With rev-vdW-DF2//r2SCAN+rVV10, we obtain for the etch step (*CH2)(*O)2SiF + HCl(g) → (*CH2)(*O)SiClF + *OH (HCl breaking the Si-O back bond; CH2 in place of one of the site's O neighbours) on α-cristobalite SiO2 cut along the (101) plane and hydroxylated to 4.9 Q³ Si–OH groups per nm² (1.63 nm² surface cell) (remark: not checked against measurements) an E_ads of the reactant (negative if bound) of -0.33 eV, a ΔE_rxn from isolated reactants to product of 0.81 eV and a reaction energy at the most favourable site found (product relative to separated reactants) of 0.14 eV. With RPBE on rescaled r2SCAN geometries, we obtain for N trapped at a vacancy of Pt in PtAl2 in Fm-3m (remark: not checked against measurements; a lower, broken-up form of the interstitial isn't counted) a base-10 logarithm of the number of vacancies per host atom needed to bind half of the nitrogen atoms at 100 °C of -33.0, a base-10 logarithm of the number of vacancies per host atom needed to bind half of the nitrogen atoms at 400 °C of -18.6 and a base-10 logarithm of the number of vacancies per host atom needed to bind half of the nitrogen atoms at 800 °C of -11.9. Calculations on gaseous Al(CH3CH(CH2)CH3)2(Me-amd) (10 Pa in 100 Pa of N2, Me-amd: N,N'-dimethylacetamidinate) with unimolecular rate theory on ωB97M-V//PBE0-D3(BJ) (remark: this method missed its lab check on main-group rates; faster routes may be missing) yield a log10 k_uni (k_uni in s⁻¹, summed over all one-step decomposition channels) at 100 °C of -18.2, a log10 k_uni (k_uni in s⁻¹, summed over all one-step decomposition channels) at 200 °C of -11.6, a log10 k_uni (k_uni in s⁻¹, summed over all one-step decomposition channels) at 300 °C of -7.2, a log10 k_uni (k_uni in s⁻¹, summed over all one-step decomposition channels) at 400 °C of -4.0 and a temperature giving a total first-order rate constant of 0.01 s⁻¹ for one-step unimolecular decomposition of 475 °C. Calculations on the reaction CH3* + H* → CH4(g) (recombinative desorption) at two bonded surface atoms (Ge-CH3 and Ge-H) on otherwise H-covered Si(110) (1.25 nm² cell) with transition-state theory on HSE06-D3(BJ)//r2SCAN+rVV10 with a CCSD(T) cluster correction (remark: r2SCAN+rVV10 missed its lab check on barriers) yield a log k (base 10, s⁻¹) relative to the beginning of the reaction pathway, T = 400 °C of -7.4, a log k (base 10, s⁻¹) relative to the beginning of the reaction pathway, T = 600 °C of -2.5, a log k (base 10, s⁻¹) relative to the beginning of the reaction pathway, T = 800 °C of 0.6 and a log k (base 10, s⁻¹) relative to the beginning of the reaction pathway, T = 1000 °C of 2.7. With CCSD(T)//ωB97X-D3(BJ), we obtain for the gas-phase dissociative electron attachment e⁻ + SeO → Se⁻ + O (remark: not checked against measurements) a 0 K thermochemical threshold energy of 2.33 eV. With ωB97M-V//ωB97X-D3(BJ), we obtain for an intermediate minimum on the potential energy surface for the gas-phase ligand exchange AlH(CH3)2 + AlI3 → Al(CH3)2I + AlHI2 (spin singlet, original and newly formed bonds coexisting) (remark: not checked against measurements) a relative enthalpy at 298 K (vs. separated reactants) of -134.7 kJ mol⁻¹. Calculations on a surface Ru atom (bonded to 9 Ru, and to N of the adsorbate; 0.1 Å above the adsorbate-free surface's top heavy atom) beside reacted SiH2(NMe2)2 (split into C4H13N2Si (on Ru) and H (on Ru)) on bare Ru(0001) (coverage 0.99 per nm²) with PBEsol ΔSCF on r2SCAN+rVV10 geometries (remark: its lab check passed, but had no case like this; other products may be lower) yield a Ru 3d5/2 BE (vs. EF, one-point calibration to experiment) of 279.87 eV and a ΔEB(Ru 3d5/2) relative to the substrate line of -0.12 eV. With ωB97X-D3(BJ), we obtain for the product complex of the gas-phase protolysis ScCp3 + HI → ScCp2I + CpH (singlet state) a Sc–C separation for the bond that undergoes scission in the reaction of 2.94 Å, a Mayer bond index of the Sc-C bond that the reaction cleaves of 0.29, a H–I separation for the bond that undergoes scission in the reaction of 3.14 Å, a Mayer bond index of the H-I bond that the reaction cleaves of 0.00, a Sc-I internuclear distance for the bond formed in going from reactants to products of 2.77 Å and a Mayer bond order of the new Sc–I bond made by the reaction of 0.94. Calculations on Heusler Ni2HfAl with r2SCAN+SOC (remark: not checked against measurements) yield a Drude plasma frequency squared, (ħω_p,D)² of 21.4 eV². With ωB97X-D3(BJ), we obtain for gaseous NiOI (name: iodooxonickel) a Ni partial atomic charge (Hirshfeld) of 0.41 e, an O partial atomic charge (Hirshfeld) of -0.21 e, an I partial atomic charge (Hirshfeld) of -0.21 e, a Hirshfeld spin population on the Ni atom of 1.72, a Hirshfeld spin population on the O atom of 1.17 and a Hirshfeld spin population on the I atom of 0.12. Calculations on H interstitial defect in amorphous In2O3 (180-atom model no. 7) with r2SCAN + transition-state theory (remark: a learned potential made the glass; the activation energy is too high, to judge by measurements) yield an Arrhenius activation energy of the defect diffusivity (q = +1, 100–400 °C) of 1.51 eV and a log₁₀(D₀ / cm² s⁻¹) for charge state +1, 100–400 °C of -1.0. With ωB97X-D3(BJ), we obtain for an intermediate minimum on the potential energy surface for the gas-phase ligand exchange ZrCl4 + AlH3 → ZrHCl3 + AlH2Cl (spin singlet, original and newly formed bonds coexisting) a Zr–Cl separation for the bond that undergoes scission in the reaction of 2.70 Å, a Mayer bond index of the Zr-Cl bond that the reaction cleaves of 0.38, an Al–H separation for the bond that undergoes scission in the reaction of 1.66 Å, a Mayer bond index of the Al-H bond that the reaction cleaves of 0.60, a Zr-H internuclear distance for the bond formed in going from reactants to products of 2.11 Å and a Mayer bond order of the new Zr–H bond made by the reaction of 0.34. Calculations on Sr-substituted polar orthorhombic Hf0.5Zr0.5O2 with Sr on 3.12% of cation sites and 1.56% of the O sites vacant to compensate it ((001)-oriented film at -3% biaxial strain, single Zr16Hf15SrO63 special quasirandom structure) with r²SCAN (remark: not checked against measurements) yield an a-axis lattice constant of 5.119 Å, a b lattice parameter of 4.905 Å and a c lattice parameter of 5.207 Å. With RPBE//r2SCAN+rVV10, we obtain for the etch step *IrO + *O → IrO2(g) (the Ir is an adatom, and takes O from the terrace) on Ir(111) + 8.8 O nm⁻² (terrace) (1.02 nm² surface cell) (remark: not checked against measurements; a higher saddle may lie on the way; a structure isn't fully relaxed) a barrier for the reverse step, starting from the adsorbed products of 1.33 eV. Calculations on an arsenic–gallium divacancy (V_{As}–V_{Ga}) in ZB GaAs (charge +1, spin 1/2, about Cs symmetry, nucleus: Ga with 4 As at 2.45 to 2.47 Å, 2.45 Å from the atom with the most spin) with PBEsol on HSE06 geometries (remark: sensitive to the k-mesh) yield a net spin within the atom's Voronoi cell of 0.011 electrons. With r2SCAN+rVV10, we obtain for the reaction GaCl3(g) + H* → GaCl2* + HCl(g) (exchange with a surface group; the molecule's Cl atom bonds to the surface group's H atom, and the rest of the molecule stays on the surface) at a surface Al atom on H-covered AlN(0001) (H on three top atoms in four, 1.00 nm² cell) a zero-point energy correction to the activation energy from the adsorbed state of -0.09 eV, a change in the transition-state energy on including ZPE, versus separated reactants of -0.05 eV and a ZPE contribution to the adsorption energy of the precursor state before reaction of 0.04 eV. With HSE06 on r2SCAN geometries, we obtain for an In atom (bonded to 5 O; 2.03 Å from the defect) at an O vacancy (charge +2; the missing O was bonded to 3 In and 1 Zn; nearest metals In at 2.0 Å, In at 2.2 Å, In at 2.6 Å, Zn at 2.8 Å and Zn at 2.9 Å) in amorphous In-Zn oxide (In:Zn = 1:3) (remark: such values missed their lab check, which had only other elements; a learned potential made the glass; includes a lasting rearrangement of the glass) an indium-115 quadrupolar coupling C_Q of -334 MHz. With HISS, we obtain for N-vacancy defect near the interface between Si3N4 and Si(111) (layer: amorphous Si3N4, distance from interface 2: 4.2 Å, bonded atoms: 3 Si) (remark: one site in one model; includes a wider rearrangement of the stack; not converged with the cell's size; the same calculation in HSE06 missed its lab check) a trap energy ET − EV for the +1/0 transition, referenced to the Si valence band of 0.94 eV. Calculations on Al(Me-amd)I2 adsorbed on Al-terminated θ-CuAl2(001) (Me-amd: N,N'-dimethylacetamidinate) with r2SCAN+rVV10//rev-vdW-DF2 (remark: the same calculation in rev-vdW-DF2 missed its lab check on binding energies) yield a harmonic Gibbs free energy of adsorption at 10 Pa and 200 °C of -0.56 eV, a harmonic Gibbs free energy of adsorption at 10 Pa and 300 °C of -0.19 eV and a harmonic Gibbs free energy of adsorption at 10 Pa and 400 °C of 0.17 eV. With RPBE + a wind-force scattering model, we obtain for the impurity-diffusion jump of one aluminum atom into a neighboring copper vacancy in Cu in Fm-3m (jump distance 2.53 Å, fractional displacement (0, 0.5, 0.5)) (remark: the same calculation in r2SCAN missed its lab check) an electron-wind coefficient K = Z*_wind ρ for current along the jump (negative for a push along the electron flow) of -125 uOhm cm. With r²SCAN, we obtain for interstitial oxygen near the interface between amorphous HfO2 and the underlying amorphous InGaZn4O7 (7.1 Å inside amorphous InGaZn4O7 from interface 1, coordinated by 1 In, 1 O and 1 Zn in the 0 charge state and by 1 Ga, 1 In and 1 Zn in the -2 state) (remark: one site in one model; shallow levels aren't counted; the defect moves or rebonds away from this site) an energetically favored charge state with the Fermi level at the top of the valence band of amorphous InGaZn4O7 of 0.00 e and a defect charge state with the Fermi level at the conduction band edge of amorphous InGaZn4O7 of -2 e. Calculations on the N vacancy in β-Si3N4 (1×10²⁰ cm⁻³ defects in charge state +1 on 6h N sites, electron-phonon scattering not included) with r2SCAN + T-matrix and Boltzmann transport (remark: this method missed its lab check on dopants that give free carriers; the defect's scattering is probably a little low; this method makes the pure crystal's conductivity far too high; a lower structure may have been missed; this charge state may not be the stable one) yield a mean defect scattering rate of 2 THz phonons of 0.96 ns⁻¹, a mean defect scattering rate of 3 THz phonons of 9.1 ns⁻¹, a mean defect scattering rate of 4 THz phonons of 110 ns⁻¹, a mean defect scattering rate of 6 THz phonons of 110 ns⁻¹, a mean defect scattering rate of 8 THz phonons of 97 ns⁻¹ and a mean defect scattering rate of 12 THz phonons of 110 ns⁻¹. Calculations on the reaction Ni* + Cl* + NH3(g) → Ni(NH2)* + HCl(g) at a top Ni atom (originally bonded to 5 Cl) on (10-14) NiCl2 (1.44 nm² surface cell) with rev-vdW-DF2//r2SCAN+rVV10 (remark: not checked against measurements; its electronic state is in doubt) yield a reaction energy of the ligand's uptake of 0.68 eV. With B2GP-PLYP-D3(BJ)//ωB97X-D3(BJ), we obtain for the gas-phase dissociative electron attachment e⁻ + ScOCl → ScCl + O⁻ (remark: not checked against measurements; a ground state's spin is unsure) a 0 K thermochemical threshold energy of 5.79 eV. Calculations on a slab model of the tetragonal Hf0.5Zr0.5O2 (101) surface (P42/nmc, free-standing, 6 cation layers) (indexed on a 3.6 × 3.6 × 5.2 Å cell, Hf and Zr in alternate planes, bare, doped with 2 Gd for Hf and 1 O vacancy per 45 Å² cell, dopants in the outermost cation layer) with r2SCAN+rVV10 (remark: this method missed its lab check; the doped film is only metastable; the doped film is only metastable with the dopants in the middle) yield a dopant segregation energy relative to the middle of the slab (negative = favorable) of -0.730 eV per Gd. With r2SCAN-D4//ωB97X-D3(BJ), we obtain for the gas-phase ion-pair formation e⁻ + Mn(EtCp) → Mn⁺ + EtCp⁻ + e⁻ (remark: not checked against measurements) a 0 K thermochemical threshold energy of 8.14 eV. With detailed balance with unit sticking on rev-vdW-DF2, we obtain for adsorbed SiCl3OC(CH3)(CHC(CH3)(O)) on NiSi(111) with Ni/Si termination (remark: this method missed its lab check on binding energies; a lower, chelated state may have been missed) a log10 of the desorption rate constant in s⁻¹ at 200 °C of -2.6, a log10 of the desorption rate constant in s⁻¹ at 300 °C of 1.2 and a log10 of the desorption rate constant in s⁻¹ at 400 °C of 3.8. With HSE06 ΔSCF on r2SCAN+rVV10 geometries, we obtain for an F atom (bonded to 2 Hf of the surface) of reacted F2 (split into 2 × F (on Hf)) on HfO2(-111) (monoclinic, clean surface) (at a coverage of 0.76/nm²) (remark: its lab check passed, but had no case like this; other products may be lower) a F 1s binding energy (referenced to the vacuum level of the adsorbate-free surface, calibrated to one measured line) of 689.80 eV. With rev-vdW-DF2//r2SCAN+rVV10, we obtain for the removal of one surface atom as CH4(g) on H-adsorbed diamond(100) (θ = 23.7 H/nm², clean starting surface: 2×1, symmetric dimers) (1.01 nm² surface cell) (remark: not checked against measurements; a rebuilt layer, which a real surface needn't reach; an upper bound; r2SCAN+rVV10's magnetism here may be an artefact) an energy required for removal at the least strongly held site found, any ligands being taken from the surface of 2.92 eV. Calculations on MgNiGe in Pnma (relaxed using the r2SCAN functional, b the shortest axis and c the longest) with r2SCAN+SOC + Boltzmann transport with a constant mean free path (remark: not checked against measurements) yield a [ρ(B) − ρ(0)]/ρ(0) (orbital, B ⊥ J, mean of three axes, Bλ = 100 T nm) of 2.8 %, a [ρ(B) − ρ(0)]/ρ(0) (orbital, B ⊥ J, mean of three axes, Bλ = 1000 T nm) of 58 %, an orbital magnetoresistance with field parallel to current (average of three axes, B times mean free path = 100 T nm) of 0.94 % and an orbital magnetoresistance with field parallel to current (average of three axes, B times mean free path = 1000 T nm) of 16 %. With HSE, we obtain for Cr on Ga's site in InGaZnO4 in P2/m (Ga and Zn ordered in rows, charge 0, spin 3/2, about Cs symmetry, nucleus: Cr with 5 O at 1.90 to 2.04 Å, part of the defect and with the most spin) (remark: transition-metal guests' couplings missed their lab check; the orbital term is left out, and may be large) a ⁵³Cr isotropic HFCC a_iso of 28.9 MHz and an anisotropic hyperfine constant b of ⁵³Cr (A∥ = a + 2b) of 1.96 MHz. With PBE0-D3(BJ)/SMD//B3LYP-D4, we obtain for the Si–Si bond-breaking reaction in H2O solution between the F⁻ anion and an edge SiF2-Si unit of the H-saturated Si10 cage representing a silicon (100) facet (associative attack at 1 molar etchant, with 3 more water molecules included explicitly) (remark: this method missed its lab check; no saddle was found, so a constrained structure stands in for it; in ωB97M-V/SMD it lies below a neighboring minimum, so is no barrier from that side) a first transition-state free energy referenced to the reactants at infinite separation (silicon–fluorine bond formation, 25 °C) of 38.8 kJ mol⁻¹.